We ran r2SCAN+rVV10 on the reaction O-Hf(MeCp)2(OMe)* + NH3 → O-Hf(MeCp)2(NH2)* + MeOH (co-reactant's ligand exchange; following O-H* + Hf(MeCp)2Me(OMe) → O-Hf(MeCp)2(OMe)* + CH4; the grafted Hf is bonded to one O of the surface) on alpha-cristobalite SiO2 (101) surface, single silanol coverage 4.9 /nm² (surface cell area 1.63 nm²) (remark: this method missed its lab check on barriers; a higher saddle may lie on the way; a lower path may exist) and found that its activation barrier (from the adsorbed state) is 1.40 eV, its transition-state energy (relative to the separated reactants) is 0.90 eV and its reverse barrier (from an intermediate) is 0.95 eV. When the reaction SbH* → Sb* + H* (decomposition of an adsorbed fragment; the group's H moves to a surface Si atom that is two bonds from its site) bridging the two atoms of one dimer (Si and Si) on otherwise clean Si(001)-(2×1) surface (surface cell area 2.36 nm²) is calculated with HSE06-D3(BJ)//r2SCAN+rVV10 (remark: r2SCAN+rVV10 missed its lab check on barriers), the activation barrier is 0.54 eV and the reverse barrier is 0.89 eV.